Simulation summary

Task: estimate the LDA result for a silver substitutional on magnesium (next to 1 S and 3 Se) in Cd<sub>4</sub>Mg<sub>2</sub>S<sub>5</sub>Se in P3m1 (site fraction 1/6) (remark: doubtful: the moment doesn't fit the electron count, so bands are partly filled on this k-mesh).
Answer: net μ<sub>spin</sub> per cell 0.555 μ_B and largest on-site spin moment 0.111 μ_B

Task: estimate the LDA result for a neutral Eu interstitial in EuRu4P12 in Im-3 (34-atom cell).
Answer: net μ<sub>spin</sub> per cell 18.6 μ_B and largest on-site spin moment 6.554 μ_B

Task: estimate the PBEsol+D3(BJ) result for a neutral Ga vacancy in rock-salt GaN in Fm-3m (32-atom cell) (remark: doubtful: the moment doesn't fit the electron count, so bands are partly filled on this k-mesh).
Answer: net μ<sub>spin</sub> per cell 1.413 μ_B and largest on-site spin moment 0.049 μ_B

Q: What does PBE give for a tin substitutional on arsenic (next to 4 Ga) in AlGa<sub>2</sub>PAs<sub>2</sub> in P3m1 (site fraction 1/8) (remark: doubtful: the moment doesn't fit the electron count, so bands are partly filled on this k-mesh)?
A: The net μ<sub>spin</sub> per cell is 0.555 μ_B and the largest on-site spin moment is 0.065 μ_B.

Task: estimate the PBE+D3 result for neutral antisite indium on the arsenic sublattice in ordered In<sub>0.5</sub>Al<sub>0.5</sub>As<sub>0.5</sub>Sb<sub>0.5</sub> in R3m (periodic cell with 28 atoms) (remark: doubtful: the moment doesn't fit the electron count, so bands are partly filled on this k-mesh).
Answer: net μ<sub>spin</sub> per cell 1.044 μ_B and largest on-site spin moment 0.289 μ_B

Task: estimate the PBEsol result for a neutral Hf vacancy in HfTiO4 in P21 (24-atom cell).
Answer: net μ<sub>spin</sub> per cell 4 μ_B

Q: What does SCAN give for a neutral H interstitial in Mg2SSe in R3m (32-atom cell)?
A: The net μ<sub>spin</sub> per cell is 1 μ_B and the largest on-site spin moment is 0.299 μ_B.

Task: estimate the PBE result for a neutral germanium vacancy (site 6 of 15) in ordered Ge<sub>0.9375</sub>Si<sub>0.0625</sub> in P3m1 (periodic cell with 48 atoms) (remark: doubtful).
Answer: net μ<sub>spin</sub> per cell 0.480 μ_B and largest on-site spin moment 0.028 μ_B

Q: What does r2SCAN+D3(BJ) give for a neutral F interstitial in NaI in Fm-3m (32-atom cell) (remark: doubtful)?
A: The net μ<sub>spin</sub> per cell is 0.001 μ_B and the largest on-site spin moment is 0.000 μ_B.

Q: What does LDA give for a neutral aluminum vacancy (next to 4 As) in Al<sub>3</sub>PAs<sub>2</sub> in I-4m2 (periodic cell with 30 atoms)?
A: The net μ<sub>spin</sub> per cell is 1.074 μ_B and the largest on-site spin moment is 0.087 μ_B.

Q: What does PBEsol0 give for a neutral germanium vacancy (site 1 of 2) in ordered Ge<sub>0.375</sub>Si<sub>0.625</sub> in Amm2 (32-atom supercell at +4.5% (001) epitaxial strain) (remark: doubtful)?
A: The net μ<sub>spin</sub> per cell is 0.500 μ_B and the largest on-site spin moment is 0.074 μ_B.

Task: estimate the r2SCAN+rVV10 result for a neutral Fe-on-La antisite in La2FeAlO6 in R-3 (40-atom cell) (remark: not the ground state).
Answer: net μ<sub>spin</sub> per cell 25 μ_B and largest on-site spin moment 3.968 μ_B